Calculated properties

indium aluminum nitride (InAlN2) (P3m1), +1.5% [0001] uniaxial strain by LAK => electron effective mass m* 0.19 m0
indium aluminum selenide (InAl2Se3) (C2/m) by r2SCAN+D3(BJ) => ΔH_f -0.74 eV/atom
sodium ruthenium oxide (NaRuO3) (R-3c) by DFT-PBEsol => net magnetization 0.00 μ_B/atom
indium aluminum selenide (InAlSe2) (Cc) by DFT-r2SCAN => average bond length from Al to its 4 closest atoms 2.393 Å
As3P (P-1) by vdW-DF2 => calculated bandgap energy 0.40 eV
Mn-Pt compound MnPt5 (P4/mmm) by DFT (LDA) (remark: not the ground state) => D(E) averaged from about 0.2 eV below to about 0.2 eV above E_F 1.432 states/eV per atom, spin polarization near the Fermi level 15.94 %, maximum local spin moment 3.635 μ_B
Pt2ZrS2Te4 (P3m1), pressurized to 1 GPa by DFT-r2SCAN => D(E) averaged from about 0.2 eV below to about 0.2 eV above E_F 0.387 states/eV per atom
Ta-Nb-Mo compound TaNb2Mo3 (P4/mmm) by DFT-PBEsol => C33 418.2 GPa, C44 73.08 GPa, free-carrier plasma energy averaged over all directions 8.052 eV, intraband plasma frequency ω_p (E ∥ ab) 8.261 eV, bare c-axis plasma frequency ω_p,c 7.617 eV, orientation-averaged ρλ product 6.590 10⁻¹⁶ Ω m²
VTl3Se2S2 (Fmm2) by DFT-r2SCAN => max. Γ phonon freq. (computed cell) 471.8 1/cm, enthalpy of mixing ΔH_mix from the I-43m end members Tl3VS4 and Tl3VSe4 -1.818 meV/atom
titanium aluminum silicide (TiAl2Si2) (P-3m1), lattice fixed to that of ScAl2Si2 by PBEsol+DMFT => largest local d moment surviving at long times in the paramagnet 0.347 μ_B, highest instantaneous on-site magnetic moment of the d electrons 1.725 μ_B, quasiparticle mass renormalization 1.248
C54 TiSi2 (Fddd), -2.4% [100] uniaxial strain by DFT-HSE06 => lowest optical phonon frequency at Γ (imaginary shown as negative) 198.0 1/cm
magnesium cadmium zinc oxide (Mg2CdZnO4) (R3m) by DFT-r2SCAN => static dielectric constant κ 15.2
Th3P4-type Hf3N4, -3% [110] uniaxial strain by DFT-r2SCAN => lowest optical phonon frequency at Γ (imaginary shown as negative) 91.94 1/cm
strontium hafnium tin oxide (Sr2HfSnO6) (C2/m) by PBEsol0 => calculated minimum direct band gap 6.593 eV
Sr2PbO4-type SnCd2O4, biaxial ε_∥ = +2.4%, (100) plane by DFT-HSE06 => calculated minimum direct band gap 1.980 eV, E_strained − E_unstrained 10.35 meV/atom, average in-plane stress (tensile positive) 5.239 GPa
Bi2S2Te (Cm) by rVV10 => calculated bandgap energy 0.52 eV